DFT results

Ca2PdSr in Cmcm / r2SCAN meta-GGA / per-atom electron population of the occupied Pd(4d) states: 9.7 / occupied Pd 4d band center relative to the Fermi level: -2.93 eV
CaGaPRh2 in I4mm / r2SCAN meta-GGA / per-atom electron population of the occupied P(3p) states: 3.7 / occupied P 3p band center relative to the Fermi level: -4.81 eV
As4Ba3P in Pnma / r²SCAN+rVV10 / per-atom electron population of the occupied Ba(5p) states: 6.0 / occupied Ba 5p band center relative to the Fermi level: -13.81 eV / per-atom electron population of the occupied As(4s) states: 1.8 / occupied As 4s band center relative to the Fermi level: -10.50 eV / per-atom electron population of the occupied As(4p) states: 4.2 / occupied As 4p band center relative to the Fermi level: -2.50 eV
AuCsS2Zn in Cmme / r²SCAN+rVV10 / per-atom electron population of the occupied Cs(5p) states: 6.0 / occupied Cs 5p band center relative to the valence band maximum: -8.79 eV / per-atom electron population of the occupied Zn(3d) states: 10 / occupied Zn 3d band center relative to the valence band maximum: -6.72 eV / per-atom electron population of the occupied Au(5d) states: 9.6 / occupied Au 5d band center relative to the valence band maximum: -3.49 eV
Al3Mg2MnS8 in R-3m / r2SCAN meta-GGA / per-atom electron population of the occupied Mn(3d) states: 5.2 / occupied Mn 3d band center relative to the Fermi level: -3.63 eV / per-atom electron population of the occupied Al(3p) states: 1.7 / per-atom electron population of the occupied S(3p) states: 4.9 / occupied S 3p band center relative to the Fermi level: -3.40 eV
ILa2O8Tl in C2/m / r2SCAN meta-GGA / per-atom electron population of the occupied La(4f) states: 0.2 / occupied La 4f band center relative to the valence band maximum: -1.82 eV / per-atom electron population of the occupied I(5p) states: 1.4 / occupied I 5p band center relative to the valence band maximum: -5.95 eV / per-atom electron population of the occupied O(2p) states: 4.8 / occupied O 2p band center relative to the valence band maximum: -2.15 eV
CeK2N6O18 in P2_1/c / r2SCAN meta-GGA / per-atom electron population of the occupied N(2p) states: 1.8 / occupied N 2p band center relative to the valence band maximum: -7.32 eV / per-atom electron population of the occupied O(2p) states: 4.4 / occupied O 2p band center relative to the valence band maximum: -2.75 eV
BiGeO5Sc in C2/c / r2SCAN meta-GGA / per-atom electron population of the occupied Bi(6s) states: 1.8 / occupied Bi 6s band center relative to the valence band maximum: -8.17 eV / per-atom electron population of the occupied Bi(6p) states: 1.2 / occupied Bi 6p band center relative to the valence band maximum: -3.40 eV / per-atom electron population of the occupied Sc(3d) states: 1.2 / occupied Sc 3d band center relative to the valence band maximum: -2.67 eV
Tl2LaYSe4 in P2/m / r²SCAN+rVV10 / per-atom electron population of the occupied Y(4d) states: 1.7 / per-atom electron population of the occupied Se(4p) states: 4.6 / occupied Se 4p band center relative to the valence band maximum: -2.39 eV
As4HfLa3 in Cmmm / r²SCAN+rVV10 / per-atom electron population of the occupied La(5d) states: 2.0 / per-atom electron population of the occupied La(4f) states: 0.2 / occupied La 4f band center relative to the Fermi level: -1.98 eV / per-atom electron population of the occupied Hf(5d) states: 2.7 / per-atom electron population of the occupied As(4s) states: 1.5 / occupied As 4s band center relative to the Fermi level: -10.62 eV
Se8SnV4 in C2/m / r2SCAN meta-GGA / per-atom electron population of the occupied Sn(5s) states: 1.6 / occupied Sn 5s band center relative to the Fermi level: -6.42 eV / per-atom electron population of the occupied Sn(5p) states: 1.8 / per-atom electron population of the occupied V(3d) states: 3.7 / occupied V 3d band center relative to the Fermi level: -1.99 eV / per-atom electron population of the occupied Se(4p) states: 4.5
Ca2LaYS4 in P2/m / r2SCAN meta-GGA / per-atom electron population of the occupied La(5d) states: 2.2 / per-atom electron population of the occupied La(4f) states: 0.2 / occupied La 4f band center relative to the Fermi level: -3.23 eV / per-atom electron population of the occupied Y(4d) states: 2.0 / per-atom electron population of the occupied S(3p) states: 5.0 / occupied S 3p band center relative to the Fermi level: -4.79 eV
O4SnZr in I-4m2 / r2SCAN meta-GGA / per-atom electron population of the occupied O(2p) states: 5.0 / occupied O 2p band center relative to the valence band maximum: -1.79 eV
Al4Ba2PdSi3 in P-4m2 / r2SCAN meta-GGA / per-atom electron population of the occupied Si(3p) states: 3.2 / occupied Si 3p band center relative to the Fermi level: -3.49 eV
AgCl8CsIn2 in R-3 / r²SCAN+rVV10 / per-atom electron population of the occupied Cs(5p) states: 6.0 / occupied Cs 5p band center relative to the valence band maximum: -6.78 eV / per-atom electron population of the occupied Ag(4d) states: 9.9 / occupied Ag 4d band center relative to the valence band maximum: -1.32 eV / per-atom electron population of the occupied In(5s) states: 0.8 / occupied In 5s band center relative to the valence band maximum: -6.99 eV
Mn2FeGe in F-43m / r2SCAN meta-GGA / per-atom electron population of the occupied Mn(3d) states: 5.8 / occupied Mn 3d band center relative to the Fermi level: -2.65 eV / per-atom electron population of the occupied Fe(3d) states: 6.9 / occupied Fe 3d band center relative to the Fermi level: -2.23 eV / per-atom electron population of the occupied Ge(4s) states: 1.5 / occupied Ge 4s band center relative to the Fermi level: -9.86 eV
Mg4Pt5V in P4/mmm / r2SCAN meta-GGA / per-atom electron population of the occupied V(3d) states: 3.8 / occupied V 3d band center relative to the Fermi level: -1.95 eV / per-atom electron population of the occupied Pt(5d) states: 9.3 / occupied Pt 5d band center relative to the Fermi level: -3.49 eV
AuIr2Mg6 in P-3m1 / r2SCAN meta-GGA / per-atom electron population of the occupied Ir(5d) states: 8.8 / occupied Ir 5d band center relative to the Fermi level: -2.29 eV / per-atom electron population of the occupied Au(5d) states: 9.8 / occupied Au 5d band center relative to the Fermi level: -5.52 eV
Sb2Ti6V in P-62m / r2SCAN meta-GGA / per-atom electron population of the occupied Ti(3d) states: 3.0 / occupied Ti 3d band center relative to the Fermi level: -1.49 eV / per-atom electron population of the occupied V(3d) states: 4.1 / occupied V 3d band center relative to the Fermi level: -1.57 eV / per-atom electron population of the occupied Sb(5s) states: 1.5 / occupied Sb 5s band center relative to the Fermi level: -10.49 eV
Hg2Se4Si in I-4 / r²SCAN+rVV10 / per-atom electron population of the occupied Hg(5d) states: 10 / occupied Hg 5d band center relative to the valence band maximum: -6.42 eV / per-atom electron population of the occupied Si(3p) states: 2.3 / per-atom electron population of the occupied Se(4p) states: 4.7 / occupied Se 4p band center relative to the valence band maximum: -2.44 eV
Ir3La2Ta in R-3m / r2SCAN meta-GGA / per-atom electron population of the occupied Ir(5d) states: 7.9 / occupied Ir 5d band center relative to the Fermi level: -2.87 eV
B4CoU in Pbam / r2SCAN meta-GGA / per-atom electron population of the occupied B(2p) states: 2.4 / occupied B 2p band center relative to the Fermi level: -4.73 eV
Ga4Sc4Y5 in I4/m / r2SCAN meta-GGA / per-atom electron population of the occupied Y(4d) states: 1.9 / occupied Y 4d band center relative to the Fermi level: -1.47 eV / per-atom electron population of the occupied Sc(3d) states: 1.8 / occupied Sc 3d band center relative to the Fermi level: -1.13 eV / per-atom electron population of the occupied Ga(4s) states: 1.2 / occupied Ga 4s band center relative to the Fermi level: -6.35 eV
Cl6K2LiMo in R-3m / r²SCAN+U+rVV10 / per-atom electron population of the occupied K(3p) states: 6.0 / occupied K 3p band center relative to the valence band maximum: -12.45 eV / per-atom electron population of the occupied Mo(4d) states: 4.6 / occupied Mo 4d band center relative to the valence band maximum: -2.68 eV / per-atom electron population of the occupied Cl(3p) states: 5.6 / occupied Cl 3p band center relative to the valence band maximum: -2.30 eV